NbBr₅* on NbSi₂(10-12) (Si-terminated) with 5.2 I per nm² pre-adsorbed, lateral cell area: 1.53 nm² / r²SCAN+rVV10//rev-vdW-DF2 (remark: the same calculation in rev-vdW-DF2 missed its lab check on clean surfaces; an adsorbed state may be short-lived; it may split as it lands; it binds differently on the clean surface) / change in adsorption energy from the clean surface (positive if weaker) 1.97 eV
CH₃ adsorbed on the (0001) face of ruthenium already covered with 1.3 cyclopentadienyl ligands per square nanometer, lateral cell area: 1.59 nm² / r²SCAN+rVV10//rev-vdW-DF2 (remark: the same calculation in rev-vdW-DF2 missed its lab check on clean surfaces; the clean surface's cell may differ in width) / change in adsorption energy from the clean surface (positive if weaker) 0.11 eV
MoHCp(CO)3 adsorbed on Mo(110) precovered with 11.4 H per nm², 1.75 nm² cell / rev-vdW-DF2 (remark: this method missed its lab check on clean surfaces; it may split as it lands; an adsorbed state may be short-lived) / change in adsorption energy from the clean surface (positive if weaker) 0.92 eV
CH2CH2OH adsorbed on Rh(111) precovered with 2.5 Me-amd per nm², 1.57 nm² cell, Me-amd: N,N'-dimethylacetamidinate / RPBE//rev-vdW-DF2 (remark: the same calculation in rev-vdW-DF2 missed its lab check on clean surfaces; the clean surface's cell may differ in width) / change in adsorption energy from the clean surface (positive if weaker) 0.73 eV
SiH3SiH2SiH2 adsorbed on Co/Si-terminated CoSi(100) precovered with 1.3 iPr-amd per nm², 1.56 nm² cell, iPr-amd: N,N'-diisopropylacetamidinate / rev-vdW-DF2 (remark: this method missed its lab check on clean surfaces; an adsorbate has partly split; an adsorbed state may be short-lived; the clean surface was searched harder than the layer; the clean surface's cell may differ in width) / change in adsorption energy from the clean surface (positive if weaker) 0.66 eV
O2 adsorbed on Ir(111) precovered with 1.2 (Cp) per nm², 1.61 nm² cell / r²SCAN+rVV10//rev-vdW-DF2 (remark: the same calculation in rev-vdW-DF2 missed its lab check on clean surfaces; the clean surface's cell may differ in width) / change in adsorption energy from the clean surface (positive if weaker) -0.03 eV
CH₃C(CH₂)NC/NiSi(111) adsorption system (Ni/Si-terminated, precovered with 13.0 Si atoms nm⁻²), lateral cell area: 1.16 nm² / RPBE//rev-vdW-DF2 (remark: the same calculation in rev-vdW-DF2 missed its lab check on clean surfaces; the surface itself rearranges; the clean surface was searched harder than the layer) / change in adsorption energy from the clean surface (positive if weaker) 0.30 eV
MoO₂Br₂* on Mo₃Si(110) (Si-terminated) with 5.9 I per nm² pre-adsorbed, lateral cell area: 1.35 nm² / r²SCAN+rVV10//rev-vdW-DF2 (remark: the same calculation in rev-vdW-DF2 missed its lab check on clean surfaces; the layer rearranges into a higher form than its reference, and a lower one may exist; it may split as it lands) / change in adsorption energy from the clean surface (positive if weaker) 2.72 eV
Al(CH3)2 adsorbed on Al/Sc-terminated Al3Sc(111) precovered with 2.5 Me-amd per nm², 2.03 nm² cell, Me-amd: N,N'-dimethylacetamidinate / rev-vdW-DF2 (remark: this method missed its lab check on clean surfaces; the clean surface's cell may differ in width) / change in adsorption energy from the clean surface (positive if weaker) -0.03 eV
WOCl₄ on the Si-terminated tetragonal WSi₂(112) surface at an initial I coverage of 5.6 atoms/nm², lateral cell area: 1.24 nm² / optB88-vdW//rev-vdW-DF2 (remark: the same calculation in rev-vdW-DF2 missed its lab check on clean surfaces; the surface itself rearranges; the layer rearranges into a higher form than its reference, and a lower one may exist; an adsorbed state may be short-lived; the layer has a lower arrangement that the search missed; may include a further rebuilding of the surface; the clean surface was searched harder than the layer; it binds differently on the clean surface) / change in adsorption energy from the clean surface (positive if weaker) 1.55 eV
Si₂H₆ adsorbed on Si-terminated IrSi(011) (axes b < a < c) precovered with 8.9 Cl per nm², lateral cell area: 1.57 nm² / r²SCAN+rVV10//rev-vdW-DF2 (remark: the same calculation in rev-vdW-DF2 missed its lab check on clean surfaces; an adsorbed state may be short-lived; it may split as it lands; it binds differently on the clean surface) / change in adsorption energy from the clean surface (positive if weaker) 0.23 eV
SiH3 adsorbed on Si-terminated tetragonal MoSi2(112) precovered with 3.6 (Cp) per nm², lateral cell area: 1.65 nm² / optB88-vdW//rev-vdW-DF2 (remark: the same calculation in rev-vdW-DF2 missed its lab check on clean surfaces; the layer rearranges into a higher form than its reference, and a lower one may exist; the search may have missed a lower arrangement of the layer; the clean surface's cell may differ in width) / change in adsorption energy from the clean surface (positive if weaker) 0.65 eV